Compound & Space group & Case & Theory & Result \\
\hline
CsLaTi$_{2}$S$_{6}$ & #187 & - & DFT (PBEsol) & N(E) within ~0.2 eV of E$_{F}$ 0.280 states/eV per atom \\
Ti$_{6}$CN$_{5}$ & #10 & +3% strain applied along the [010] axis & DFT (r2SCAN) & unit-cell parameter a 5.181 Å; lattice parameter b 3.100 Å; c lattice constant 7.315 Å; mass per unit volume 5.220 g/cm³; mean NN distance 2.109 Å; distance from nitrogen to the closest atom in its first coordination shell 2.106 Å \\
ordered Sb$_{2}$Se$_{0.75}$Te$_{0.25}$ & #156 & -3.6% biaxial strain parallel to (0001) & DFT (PBEsol) & mean atomic volume 27.1 Å^3/atom \\
titanium trisulfide & #11 & +1.5% biaxial strain parallel to (001) & PBE+D3(BJ) & strain energy 3.526 meV atom⁻¹; mean biaxial stress (tension positive) 2.255 GPa \\